DFT results

## AuTe2I (Pmma), -3% biaxial strain in the (001) plane
DFT (PBEsol) results
longest I bond length in the first coordination shell: 3.957 Å
out-of-plane strain ε⊥ for the (001) orientation: 3.392 %